{"compound": "ScTa4B6", "space_group": "#65", "method": "DFT-r2SCAN", "Sc 3d orbital occupancy per atom": 2.0, "Sc 3d-band center vs. EF (occupied states) [eV]": -2.96, "Ta 5d orbital occupancy per atom": 3.9, "Ta 5d-band center vs. EF (occupied states) [eV]": -3.10, "B 2p orbital occupancy per atom": 2.5, "B 2p-band center vs. EF (occupied states) [eV]": -4.35}
{"compound": "CsGa2P5O16", "space_group": "#7", "method": "DFT-r2SCAN", "P 3p orbital occupancy per atom": 1.1, "occupied P 3p band centre relative to the VBM [eV]": -5.69, "O 2p orbital occupancy per atom": 5.0, "occupied O 2p band centre relative to the VBM [eV]": -3.02}
{"compound": "YIn5I8", "space_group": "C2", "method": "r2SCAN+rVV10", "Y 4d orbital occupancy per atom": 1.7, "In 5s orbital occupancy per atom": 1.9, "occupied In 5s band centre relative to the VBM [eV]": -2.98, "In 5p orbital occupancy per atom": 1.0, "I 5p orbital occupancy per atom": 5.2, "occupied I 5p band centre relative to the VBM [eV]": -2.40}
{"compound": "ScNiCu4", "space_group": "#216", "method": "DFT-r2SCAN", "Sc 3d orbital occupancy per atom": 2.0, "Sc 3d-band center vs. EF (occupied states) [eV]": -2.35, "Ni 3d orbital occupancy per atom": 9.0, "Ni 3d-band center vs. EF (occupied states) [eV]": -1.13, "Cu 3d orbital occupancy per atom": 9.7, "Cu 3d-band center vs. EF (occupied states) [eV]": -3.35}
{"compound": "Na4PbGe2Te6", "space_group": "C2", "method": "r2SCAN+rVV10", "Te 5s orbital occupancy per atom": 1.8, "occupied Te 5s band centre relative to the VBM [eV]": -10.41, "Te 5p orbital occupancy per atom": 4.7, "occupied Te 5p band centre relative to the VBM [eV]": -1.75}
{"compound": "Cu2Al5", "space_group": "#15", "method": "DFT-r2SCAN", "Cu 3d orbital occupancy per atom": 9.7, "Cu 3d-band center vs. EF (occupied states) [eV]": -4.75, "Al 3p orbital occupancy per atom": 2.2, "Al 3p-band center vs. EF (occupied states) [eV]": -4.38}
{"compound": "Sr2Ag3GaGe4", "space_group": "#115", "method": "DFT-r2SCAN", "Ag 4d orbital occupancy per atom": 9.8, "Ag 4d-band center vs. EF (occupied states) [eV]": -5.32, "Ga 4s orbital occupancy per atom": 1.2, "Ga 4s-band center vs. EF (occupied states) [eV]": -6.79, "Ga 4p orbital occupancy per atom": 2.2, "Ga 4p-band center vs. EF (occupied states) [eV]": -4.10}
{"compound": "La3ThPa2N6", "space_group": "#12", "method": "DFT-r2SCAN", "La 5d orbital occupancy per atom": 1.8, "La 5d-band center vs. EF (occupied states) [eV]": -2.07, "La 4f orbital occupancy per atom": 0.2, "La 4f-band center vs. EF (occupied states) [eV]": -2.34, "Th 6d orbital occupancy per atom": 1.8, "Th 6d-band center vs. EF (occupied states) [eV]": -3.15}
{"compound": "NaGeTaO5", "space_group": "#15", "method": "DFT-r2SCAN", "Ge 4s orbital occupancy per atom": 0.5, "occupied Ge 4s band centre relative to the VBM [eV]": -6.95, "Ge 4p orbital occupancy per atom": 0.9, "occupied Ge 4p band centre relative to the VBM [eV]": -3.89, "Ta 5d orbital occupancy per atom": 2.3, "occupied Ta 5d band centre relative to the VBM [eV]": -3.43}
{"compound": "La2Ni5Al5", "space_group": "#6", "method": "DFT-r2SCAN", "Al 3p orbital occupancy per atom": 2.3, "Al 3p-band center vs. EF (occupied states) [eV]": -3.25}
{"compound": "WMo", "space_group": "#74", "method": "DFT-r2SCAN", "W 5d orbital occupancy per atom": 4.8, "W 5d-band center vs. EF (occupied states) [eV]": -3.14, "Mo 4d orbital occupancy per atom": 5.2, "Mo 4d-band center vs. EF (occupied states) [eV]": -3.08}
{"compound": "Gd7YO12", "space_group": "#24", "method": "DFT-r2SCAN", "O 2p orbital occupancy per atom": 4.9, "occupied O 2p band centre relative to the VBM [eV]": -1.59}
{"compound": "Sr2CaPt4Ge3", "space_group": "#115", "method": "DFT-r2SCAN", "Pt 5d orbital occupancy per atom": 9.2, "Pt 5d-band center vs. EF (occupied states) [eV]": -3.46, "Ge 4s orbital occupancy per atom": 1.6, "Ge 4s-band center vs. EF (occupied states) [eV]": -8.97, "Ge 4p orbital occupancy per atom": 3.2, "Ge 4p-band center vs. EF (occupied states) [eV]": -3.38}
{"compound": "Y2Fe2Al2C", "space_group": "C2/m", "method": "DFT-r2SCAN", "Y 4d orbital occupancy per atom": 2.1, "Y 4d-band center vs. EF (occupied states) [eV]": -2.31, "Fe 3d orbital occupancy per atom": 6.7, "Fe 3d-band center vs. EF (occupied states) [eV]": -2.58, "Al 3p orbital occupancy per atom": 2.4, "Al 3p-band center vs. EF (occupied states) [eV]": -2.27}
{"compound": "Bi2Te3", "space_group": "Pnma", "method": "r2SCAN+rVV10", "Bi 6s orbital occupancy per atom": 2.0, "occupied Bi 6s band centre relative to the VBM [eV]": -10.85, "Bi 6p orbital occupancy per atom": 2.6, "Te 5s orbital occupancy per atom": 1.9, "occupied Te 5s band centre relative to the VBM [eV]": -10.66, "Te 5p orbital occupancy per atom": 4.3}
{"compound": "LaRu2Si2N", "space_group": "I4/mmm", "method": "DFT-r2SCAN", "La 5d orbital occupancy per atom": 1.6, "La 5d-band center vs. EF (occupied states) [eV]": -2.97, "La 4f orbital occupancy per atom": 0.2, "La 4f-band center vs. EF (occupied states) [eV]": -2.16, "Ru 4d orbital occupancy per atom": 7.6, "Ru 4d-band center vs. EF (occupied states) [eV]": -2.35}
{"compound": "Li8Pb3", "space_group": "R-3m", "method": "DFT-r2SCAN", "Pb 6s orbital occupancy per atom": 1.6, "Pb 6s-band center vs. EF (occupied states) [eV]": -8.47, "Pb 6p orbital occupancy per atom": 3.7, "Pb 6p-band center vs. EF (occupied states) [eV]": -1.70}
{"compound": "Sc12Fe6Al", "space_group": "#204", "method": "DFT-r2SCAN", "Sc 3d orbital occupancy per atom": 1.9, "Sc 3d-band center vs. EF (occupied states) [eV]": -1.41, "Fe 3d orbital occupancy per atom": 6.9, "Fe 3d-band center vs. EF (occupied states) [eV]": -2.30, "Al 3p orbital occupancy per atom": 3.0, "Al 3p-band center vs. EF (occupied states) [eV]": -1.71}
{"compound": "Rb4ZnBi2", "space_group": "#166", "method": "r2SCAN+rVV10", "Bi 6p orbital occupancy per atom": 4.6, "occupied Bi 6p band centre relative to the VBM [eV]": -0.70}
{"compound": "LiBiB2O5", "space_group": "C2/c", "method": "DFT-r2SCAN", "Bi 6s orbital occupancy per atom": 1.8, "occupied Bi 6s band centre relative to the VBM [eV]": -7.95, "Bi 6p orbital occupancy per atom": 1.3, "occupied Bi 6p band centre relative to the VBM [eV]": -3.54, "B 2p orbital occupancy per atom": 1.1, "occupied B 2p band centre relative to the VBM [eV]": -4.80}
{"compound": "Y2ThSi4", "space_group": "#71", "method": "DFT-r2SCAN", "Y 4d orbital occupancy per atom": 2.2, "Y 4d-band center vs. EF (occupied states) [eV]": -2.27, "Th 6d orbital occupancy per atom": 2.9, "Th 6d-band center vs. EF (occupied states) [eV]": -3.02, "Th 5f orbital occupancy per atom": 0.6, "Th 5f-band center vs. EF (occupied states) [eV]": -1.61}
{"compound": "YPt7Si2", "space_group": "#139", "method": "DFT-r2SCAN", "Y 4d orbital occupancy per atom": 2.2, "Y 4d-band center vs. EF (occupied states) [eV]": -3.42, "Pt 5d orbital occupancy per atom": 9.0, "Pt 5d-band center vs. EF (occupied states) [eV]": -3.60, "Si 3p orbital occupancy per atom": 2.8, "Si 3p-band center vs. EF (occupied states) [eV]": -5.39}
{"compound": "Zr2NiZn3", "space_group": "P63/mmc", "method": "DFT-r2SCAN", "Zr 4d orbital occupancy per atom": 3.4, "Zr 4d-band center vs. EF (occupied states) [eV]": -1.66, "Ni 3d orbital occupancy per atom": 8.9, "Ni 3d-band center vs. EF (occupied states) [eV]": -1.84, "Zn 3d orbital occupancy per atom": 9.9, "Zn 3d-band center vs. EF (occupied states) [eV]": -7.28}
{"compound": "RbAg2AsS4", "space_group": "#121", "method": "r2SCAN+rVV10", "As 4p orbital occupancy per atom": 2.7, "S 3p orbital occupancy per atom": 4.7, "occupied S 3p band centre relative to the VBM [eV]": -3.23}
{"compound": "FeGeO3 clinopyroxene", "space_group": "C2/c", "method": "r2SCAN+U", "Fe 3d orbital occupancy per atom": 6.2, "occupied Fe 3d band centre relative to the VBM [eV]": -3.47, "Ge 4s orbital occupancy per atom": 0.5, "occupied Ge 4s band centre relative to the VBM [eV]": -9.50, "Ge 4p orbital occupancy per atom": 1.0, "occupied Ge 4p band centre relative to the VBM [eV]": -6.42}
{"compound": "Ag3ClF4", "space_group": "#9", "method": "DFT-r2SCAN", "Ag 4d orbital occupancy per atom": 9.5, "occupied Ag 4d band centre relative to the VBM [eV]": -2.53, "Cl 3p orbital occupancy per atom": 5.5, "occupied Cl 3p band centre relative to the VBM [eV]": -3.25, "F 2p orbital occupancy per atom": 5.7, "occupied F 2p band centre relative to the VBM [eV]": -3.94}
{"compound": "Ag2NiV2Te6", "space_group": "#2", "method": "r2SCAN+rVV10", "Te 5s orbital occupancy per atom": 1.8, "Te 5s-band center vs. EF (occupied states) [eV]": -11.42, "Te 5p orbital occupancy per atom": 4.4, "Te 5p-band center vs. EF (occupied states) [eV]": -3.03}
{"compound": "Li3CeBi2Se6", "space_group": "#12", "method": "DFT-r2SCAN", "Ce 5d orbital occupancy per atom": 1.7, "Ce 4f orbital occupancy per atom": 1.2, "occupied Ce 4f band centre relative to the VBM [eV]": -0.24, "Bi 6s orbital occupancy per atom": 2.0, "occupied Bi 6s band centre relative to the VBM [eV]": -10.95, "Bi 6p orbital occupancy per atom": 2.2}
{"compound": "Cs3GdSb2O6", "space_group": "#164", "method": "DFT-r2SCAN", "Cs 5p orbital occupancy per atom": 5.9, "occupied Cs 5p band centre relative to the VBM [eV]": -7.45, "Gd 5d orbital occupancy per atom": 1.3, "occupied Gd 5d band centre relative to the VBM [eV]": -2.94, "Gd 4f orbital occupancy per atom": 7.1, "occupied Gd 4f band centre relative to the VBM [eV]": -2.90}
{"compound": "MgZnGa6", "space_group": "#123", "method": "DFT-r2SCAN", "Zn 3d orbital occupancy per atom": 9.9, "Zn 3d-band center vs. EF (occupied states) [eV]": -8.03, "Ga 4s orbital occupancy per atom": 1.2, "Ga 4s-band center vs. EF (occupied states) [eV]": -6.38, "Ga 4p orbital occupancy per atom": 2.3, "Ga 4p-band center vs. EF (occupied states) [eV]": -4.00}
{"compound": "TlAg2CrCl8", "space_group": "#10", "method": "r2SCAN+U+rVV10", "Tl 6s orbital occupancy per atom": 1.1, "occupied Tl 6s band centre relative to the VBM [eV]": -6.88, "Tl 6p orbital occupancy per atom": 1.3, "Ag 4d orbital occupancy per atom": 9.9, "occupied Ag 4d band centre relative to the VBM [eV]": -2.06, "Cr 3d orbital occupancy per atom": 4.5}
{"compound": "CsTiP2O7", "space_group": "P21/c", "method": "r2SCAN+U", "Cs 5p orbital occupancy per atom": 6.0, "occupied Cs 5p band centre relative to the VBM [eV]": -8.22, "Ti 3d orbital occupancy per atom": 2.0, "occupied Ti 3d band centre relative to the VBM [eV]": -3.26, "P 3p orbital occupancy per atom": 1.0, "occupied P 3p band centre relative to the VBM [eV]": -7.36}